Calculated properties

amorphous phase of InGaZnO4 (270 K/ps quench), Ga atom (bonded to 5 O at 1.87 to 2.04 Å), defect-free, quenched sample 4 by r2SCAN with semicore states (remark: such values missed their lab check; a learned potential made the glass; the sign means little, as η is near 1) => ⁷¹Ga NMR quadrupolar coupling parameter C_Q 11.2 MHz